| crystal | space group | functional | interband part of Im ε(ω) at a photon energy of 0.5 eV | interband part of Im ε(ω) at a photon energy of 0.75 eV | interband part of Im ε(ω) at a photon energy of 1 eV | interband part of Im ε(ω) at a photon energy of 1.25 eV | interband part of Im ε(ω) at a photon energy of 1.5 eV | interband part of Im ε(ω) at a photon energy of 2 eV |
|---|---|---|---|---|---|---|---|---|
| tetragonal Ag4La3O2P4 | I4/mmm | r²SCAN | 17 | 15 | 9.7 | 2.5 | 1.3 | 8.2 |